Computed values

InGaAl3B3N8 (space group Pm)
functional: PET-OMAD-S (machine-learned potential)
remark: doubtful: the cell and its end members may not have kept one structure
energy of mixing ΔE$_{mix}$ (reference states: Ga$_2$Al$_3$B$_3$N$_8$ and In$_2$Al$_3$B$_3$N$_8$, both in space group Pm): 13.56 meV per atom